Q: What does r2SCAN give for a Ga atom (bonded to 4 O; 3.00 Å from the defect) at an O vacancy (charge +2; the missing O was bonded to 1 In, 1 Ga and 1 Zn; nearest metals In at 2.4 Å, Zn at 2.5 Å, Ga at 3.0 Å, Ga at 3.4 Å and Zn at 3.8 Å) in amorphous InGaZnO4 of low density (4.75 g/cm³) (remark: such values missed their lab check; a learned potential made the glass; includes a lasting rearrangement of the glass)?
A: The ⁷¹Ga QCC (C_Q) is -8.6 MHz and the η (EFG) is 0.85.

Q: What does HSE06 on r2SCAN geometries give for a Ga atom (bonded to 4 O at 1.83 to 1.86 Å) (the 2nd highest in coupling of 3 such) in amorphous mixed oxide of indium, gallium and zinc in the atomic proportions 2:2:1 (defect-free, quenched sample 8) (remark: such values missed their lab check; a learned potential made the glass)?
A: The ⁷¹Ga QCC (C_Q) is 6.5 MHz.

Task: estimate the LAK on r2SCAN geometries result for a Ga atom (bonded to 4 O at 1.80 to 1.88 Å) in amorphous In-Ga-Zn oxide (In:Ga:Zn = 1:1:2) (defect-free, quenched sample 1) (remark: such values missed their lab check; a learned potential made the glass).
Answer: ⁷¹Ga QCC (C_Q) 19.7 MHz

Q: What does r2SCAN give for a Ga atom (bonded to 4 O at 1.80 to 1.86 Å) (the lower in coupling of 2 such) in amorphous mixed oxide of indium, gallium and zinc in the atomic proportions 1:3:2 (defect-free, quenched sample 4) (remark: such values missed their lab check; a learned potential made the glass)?
A: The ⁷¹Ga QCC (C_Q) is -12.9 MHz and the η (EFG) is 0.44.

Q: What does HSE06 on r2SCAN geometries give for a Ga atom (bonded to 5 O at 1.90 to 2.00 Å) in amorphous ternary oxide containing indium and gallium in a mole ratio of 1 to 2 (defect-free, quenched sample 2) (remark: such values missed their lab check; a learned potential made the glass; the sign means little, as η is near 1)?
A: The ⁷¹Ga QCC (C_Q) is -16.6 MHz.

Q: What does HSE06 on r2SCAN geometries give for a Ga atom (bonded to 4 O; to 5 O without the defect; 2.27 Å from the defect) at an O vacancy (charge +2; the missing O was bonded to 2 In and 2 Ga; nearest metals Ga at 2.3 Å, In at 2.3 Å, Ga at 2.6 Å, In at 2.6 Å and In at 3.4 Å) in amorphous mixed oxide of indium, gallium and zinc in the atomic proportions 4:2:3 (remark: such values missed their lab check; a learned potential made the glass; the sign means little, as η is near 1)?
A: The ⁷¹Ga QCC (C_Q) is 10.1 MHz.

Q: What does r2SCAN with semicore states give for a Ga atom (bonded to 5 O at 1.85 to 1.97 Å) in amorphous ternary oxide containing gallium and zinc in a mole ratio of 1 to 1 (defect-free, quenched sample 2) (remark: such values missed their lab check; a learned potential made the glass)?
A: The ⁷¹Ga QCC (C_Q) is 25.6 MHz.

Task: estimate the LAK on r2SCAN geometries result for a Ga atom (bonded to 4 O; 3.52 Å from the defect) at an O vacancy holding one H (charge +1; as H on metal; the missing O was bonded to 3 Ga; nearest metals Ga at 1.7 Å, Ga at 1.9 Å, Ga at 2.5 Å, Ga at 3.1 Å and Ga at 3.5 Å) in Ga2O3 in the amorphous state (remark: such values missed their lab check; a learned potential made the glass).
Answer: ⁷¹Ga QCC (C_Q) 34.8 MHz

Q: What does LAK on r2SCAN geometries give for a Ga atom (bonded to 4 O; 3.83 Å from the defect) at an O vacancy holding one H (charge -1; as H on metal; the missing O was bonded to 4 In; nearest metals In at 2.1 Å, In at 2.3 Å, In at 2.3 Å, In at 2.6 Å and Ga at 3.1 Å) in amorphous In-Ga oxide (In:Ga = 1:1) (remark: such values missed their lab check; a learned potential made the glass; it may ionize in a larger cell; metals trap two of the electrons, and in HSE06 such forms are almost never as stable as charge +1)?
A: The ⁷¹Ga QCC (C_Q) is -12.8 MHz.

Q: What does r2SCAN give for a Ga atom (bonded to 4 O; 3.20 Å from the defect) at interstitial H (charge -1; as a hydroxyl; nearest metals Ga at 2.3 Å, Zn at 2.4 Å, Zn at 2.7 Å, Zn at 2.8 Å and In at 3.0 Å) in amorphous mixed oxide of indium, gallium and zinc in the atomic proportions 1:3:6 (remark: such values missed their lab check; a learned potential made the glass; metals trap two of the electrons, and in HSE06 such forms are almost never as stable as charge +1)?
A: The ⁷¹Ga QCC (C_Q) is 21.6 MHz and the η (EFG) is 0.52.

Q: What does r2SCAN give for a Ga atom (bonded to 5 O; 3.65 Å from the defect) at interstitial H (charge +1; as a hydroxyl; nearest metals Ga at 2.5 Å, Zn at 2.6 Å, In at 2.7 Å, Zn at 2.8 Å and In at 3.0 Å) in amorphous mixed oxide of indium, gallium and zinc in the atomic proportions 2:1:1 (remark: such values missed their lab check; a learned potential made the glass; includes a lasting rearrangement of the glass)?
A: The ⁷¹Ga QCC (C_Q) is 20.7 MHz and the η (EFG) is 0.45.